AuAgSn4 (space group C2/m), Ga substituting for Sn, 1 in 16; HSE06; substitutional energy: -0.09 eV
potassium dichloroiodate (space group P6_3/mmc, no. 194); SevenNet-0 (machine-learned potential) (remark: doubtful: it relaxed to a cell whose proportions differ from the given one's by over 8%); heat of formation: -1.19 eV atom⁻¹
CuSeO4 (space group C2/c); HSE06; calculated largest energy gap near the Fermi level: 3.895 eV; calculated E_gap (HOMO-LUMO): 3.895 eV; largest atomic spin magnetic moment: 0.771 Bohr magnetons; vs experiment: CuSeO4 (Pnma): ordered moment = 0.9 μB (for Cu, 7.2 K)
InPdPtY (space group P6_3mc, no. 186), neutral Pd_{i}, 32-site supercell, all Δμ = 0 relative to the elemental phases; vdW-DF3-opt1 (remark: doubtful: it includes the strain energy of another functional's geometry); E_f: -0.30 eV
Ga2Al3O8 (space group C2/m), (100) surface, 9.0 Å film; HISS; calculated energy gap: 0.00 eV
Cr2Ag2SiS6 (space group C2/m, no. 12); PBEsol+DMFT (remark: not the ground state); largest paramagnetic-state d-shell local moment at long times: 3.130 Bohr magnetons; largest unscreened (instantaneous) d-shell local moment: 3.342 Bohr magnetons
silver thiogallate (1 0 0) surface (space group Pmn2_1, no. 31), thickness t = 7.8 Å; r2SCAN; E_vac − E_CBM: 4.06 eV
V4Pd4Ag3Au (space group C2); r2SCAN (remark: doubtful: it includes the strain energy of another functional's geometry); mixing enthalpy with respect to C2/c VPdAu and C2/c VPdAg: -45.84 meV per atom
SnZrSe4 (space group Pmn2_1, no. 31), sheet, number of layers: 2; r2SCAN; mean density of states in a window of roughly ±0.2 eV centred on E_F: 0.167 states/eV per atom
Ti (space group Fm-3m), Mn substituting for Ti, 1 in 27; MACE-MPA-0 (machine-learned potential); substitutional energy: 0.27 eV
beta-germanium nitride; HSE06; calculated largest energy gap near the Fermi level: 3.750 eV; calculated E_gap (HOMO-LUMO): 3.750 eV
USbTe (space group P4/nmm), neutral U vacancy, 24-atom cell; r2SCAN (remark: doubtful); cell spin magnetic moment: 16.74 Bohr magnetons
Cu3VS3Se (space group R3m); r2SCAN; a-axis length: 7.748 Å; cell parameter along the c axis: 9.221 Å
InSbSe3 (space group Cmc21), sheet, 2 layers; rVV10; ionisation energy: 5.47 eV
CuWTi2 (1 1 0) surface (space group P4/mmm, no. 123), thickness t = 4.5 Å; r²SCAN+SOC; mean density of states in a window of roughly ±0.2 eV centred on E_F: 0.937 states/eV per atom
cesium plutonyl chloride (0 0 1) surface (space group C2/m, no. 12), thickness t = 5.9 Å; vdW-DF2; largest atomic spin magnetic moment: 2.185 Bohr magnetons